Calculated properties

* monoclinic elemental silicon [P21/m, No. 11], (010) facet, 7.7 Å film with H-terminated surfaces: DFT-HSE06 ionisation energy 5.51 eV
* orthorhombic CaMgCu [Pbcm, No. 57]: DFT-PBEsol ΔEf -0.09 eV atom⁻¹
* cubic TiNb15 [Pm-3m, No. 221], neutral Nb-site vacancy (VNb) (site 1 of 4), supercell of 32 atoms, under titanium-rich conditions: r2SCAN+SOC formation energy 2.55 eV
* VWFe2, thin film exposing the (110) face, approx. thickness 8 Å, Ni instead of the outermost Fe: HSE12s work function 4.32 eV
* CsSnSb [P63mc], Si substituting for Sb, 1 in 8: TASK net μ_spin per cell 1 μ_B, maximum site-projected spin moment 0.144 μ_B
* orthorhombic SrAu2SiSe4 [I222, No. 23], (100) facet, film thickness 16.4 Å: DFT-PBEsol electron affinity χ 3.96 eV
* tetragonal AgZnAsO4 [I-4, No. 82], (100) facet, film thickness 7.5 Å: DFT-r2SCAN mean nearest-neighbour (NN) spacing 1.798 angstrom, slab thickness d between the centres of the outermost atoms 7.097 angstrom, shortest interatomic contact 1.657 angstrom
* hexagonal tungsten sulfide selenide [P-6m2, No. 187], neutral W-site vacancy (VW) (next to 6 Se), relative to the pure elements, supercell of 24 atoms: PET-OMat-S (machine-learned potential) (remark: doubtful: it includes the strain energy of another functional's geometry) formation energy 4.24 eV
* tetragonal Mo4Rh5Zn [P4/mmm, No. 123], (101) facet, film thickness 8.1 Å: DFT-HSE06 calculated VBM–CBM gap 0.00 eV
* hexagonal YCu3Ga2 [P6/mmm, No. 191], Zn incorporated on the Ga sublattice (ZnGa), substitution level 1/12: DFT-HSE06 mean density of states in a window of roughly ±0.4 eV centred on EF 0.390 states/eV per atom
* hexagonal ordered Hf0.5Zr0.5N [P63/mmc, No. 194], (11-20) facet, film thickness 6.3 Å: PET-OMat-S (machine-learned potential) E_surf 1.98 J m-2
* tetragonal Ba2AuGa3Al4 [P-4m2, No. 115], neutral Al-on-Ga antisite defect (AlGa) (5-fold site), 30 atoms per supercell: DFT-PBEsol mean density of states in a window of roughly ±0.4 eV centred on EF 0.363 states/eV per atom
* glaserite-type Cs1.5Na0.5MoO4, neutral O-site vacancy (VO) (2-fold site), 28 atoms per supercell: DFT-HSE06 calculated widest band gap in the vicinity of the Fermi level 3.044 eV, calculated energy separation between the highest filled and lowest empty states 2.752 eV
* tetragonal Y2SiS [I41/amd, No. 141], (110) facet, film thickness 9.9 Å: optB88-vdW work function 3.87 eV
* trigonal Ti6GaSn2 [P31m, No. 157]: DFT-r2SCAN lattice parameter a 7.264 angstrom, c-axis lattice parameter 3.575 angstrom
* GdYNb2O8 [I-4m2]: DFT-PBEsol harmonic average of the effective mass of holes over crystal directions 1.595 m_e, maximum site-projected spin moment 6.786 μ_B, energy relative to the composition-weighted average of GdNbO4 and YNbO4 in their I41/amd forms 0.804 meV/atom
* LaBi3, thin film exposing the (100) face, approximately 9 Å in thickness, {110}-oriented in the parent tetragonal frame, lead in place of the outermost bismuth: v2-sregTM work function 3.50 eV
* alpha-NiMoO4 [C2/m], Nb substituting for Mo (site 2 of 2), 25% Nb: MS1 calculated widest band gap in the vicinity of the Fermi level 1.424 eV, calculated energy separation between the highest filled and lowest empty states 0.137 eV; vs experiment: undoped NiMoO4 (C2/m): optical gap 2.81 eV (powder, UV-Vis diffuse reflectance)
* trigonal Li6NCl3 [P-3m1, No. 164]: PET-OMat-S (machine-learned potential) (remark: without LO-TO splitting) maximum zone-center phonon frequency (no LO-TO splitting) 684 cm-1
* monoclinic indium orthotantalate [C2/m, No. 12]: DFT-HSE06 shortest interatomic contact 1.809 angstrom
* tetragonal Hf2FeIr2CoGa2 [P-4m2, No. 115]: N12 (remark: doubtful) mean density of states in a window of roughly ±0.4 eV centred on EF 0.446 states/eV per atom, spin polarization near the Fermi level 5.32 %
* rock salt scandium monosulphide, W incorporated on the Sc sublattice (WSc), substitution level 1/16: r2SCAN+D3(BJ)-ATM mean density of states in a window of roughly ±0.4 eV centred on EF 0.505 states/eV per atom
* rhombohedral Ni6AgS8 [R-3, No. 148], neutral S-site vacancy (VS) (next to 1 Ag and 3 Ni), relative to the pure elements, supercell of 30 atoms: DFT (LDA) (remark: doubtful: it includes the strain energy of another functional's geometry) formation energy 1.74 eV
* cubic Ta2MoOs [Fm-3m, No. 225]: revTPSS mean density of states in a window of roughly ±0.4 eV centred on EF 0.315 states/eV per atom